Computed values

According to ωB97M-V/SMD//B3LYP-D4, Zr–O bond cleavage by F⁻ in the zirconium silicate cluster model ZrF3-OSi(OH)3 in aqueous solution (1 M etchant, 3 more waters treated explicitly, bond from the metal to the incoming group forms first) (remark: this method missed its lab check; rough, as its top isn't a saddle; the metal has fewer neighbors than in many solids, so may react far more easily than its film; the metal may hold too few waters; ωB97M-V's barriers on metals are below measured ones; forms with a further bridge, which can be much lower, were left out) has a Gibbs energy of activation at 25 °C taken as the largest increase from the reactants or any preceding minimum of 52.8 kJ mol⁻¹ and a base-10 logarithm of the per-bond Eyring rate in s⁻¹ at 25 °C and an etchant concentration of 1 mol L⁻¹ of 3.5.
At the DFT (LDA) level, (Zn, Hf) co-doped layered hexagonal AlN with 8.33% Zn and 8.33% Hf on the cation sites, layers held flat (0% biaxial strain relative to the wurtzite phase's (0001) plane, one Al40Zn4Hf4N48 SQS cell) (remark: not checked against measurements) shows an energy relative to the wurtzite film of 330.1 meV per formula unit.
According to rev-vdW-DF2, the band of the symmetric C-H stretch of CH2 bonded to two C (mixed with the C-H stretch of CH2 bonded to two C; one mode per cell) at the reacting site after the step O-H* + Ir(MeCp)(chd) → O-Ir(chd)* + MeCpH (chd = 1,3-cyclohexadiene) on α-cristobalite SiO2(101) surface with 4.9 single silanol groups per nm² (cell covering 1.6 square nanometres) (remark: the product may have lower forms) has a ⟨d⟩ of the stretching bonds of 1.107 Å.
According to r²SCAN on PBEsol geometries, non-crystalline Ta72Al18C10 (formed by rapid cooling of the melt) (remark: a learned potential made the glass) has an approximate fractional Ta character of the projected DOS at ε_F of 97 %, an approximate fractional Al character of the projected DOS at ε_F of 2 % and an approximate fractional C character of the projected DOS at ε_F of 1 %.
According to HSE06 band edges on the r²SCAN+rVV10 line-up, the short-circuited HfN(111)/Pca2_1-Hf0.5Zr0.5O2(001)/HfN(111) heterostructure with each electrode terminated by its N plane (8 cation monolayers, chemically ordered, rocksalt HfN epitaxially strained to the ferroelectric, atomically sharp interfaces, monodomain, P referenced to the Fm-3m fluorite phase) (remark: this method missed its lab check; the electrode is strained by up to 5.3%; an electrode reconstructed; sensitive to spin) has an n-type Schottky barrier with polarisation pointing away from the interface of 1.72 eV, a conduction-band offset from the electrode Fermi level (P toward the interface) of 0.98 eV, a hole Schottky barrier height with polarization pointing away from the interface of 4.00 eV and a p-type SBH (polarization into the interface) of 4.75 eV.
According to ωB97X-D3(BJ), the transition state of the gas-phase addition MoO2Br2 + SiH3N(CH3)2 → MoO(N(CH3)2)(SiH3O)Br2 (singlet path) has an imaginary frequency ν‡ (absolute value) of 182 1/cm and a Hirshfeld fragment charge (first reactant) of -0.02 e.
At the DLPNO-CCSD(T)/CBS//B3LYP-D4 plus ωB97M-V/SMD solvation level, Si–O bond cleavage in Si(OH)F2-OSiH3 (a cluster model of SiO2) by F⁻ in aqueous solution (plus 4 explicit H2O, etchant conc. 1 M, proceeding associatively) (remark: this method missed its lab check; in ωB97M-V/SMD it lies below a neighboring minimum, so is no barrier from that side; the vibrations don't confirm a saddle) shows a relative Gibbs energy of TS1 (Si-F formation, 25 °C, separated reactants taken as zero) of 15.3 kJ mol⁻¹.
According to RPBE//rev-vdW-DF2, AlI3 on hfac-precovered (2.2 nm⁻²) Al-terminated θ-CuAl2(001) (1.83 nm² cell, hfac: hexafluoroacetylacetonate) (remark: the same calculation in rev-vdW-DF2 missed its lab check on clean surfaces; the surface itself rearranges; the layer rearranges into a higher form than its reference, and a lower one may exist; an adsorbed state may be short-lived; the layer has a lower arrangement that the search missed; the search may have missed a lower arrangement of the layer) has an energy of adsorption (negative = exothermic) of 0.89 eV.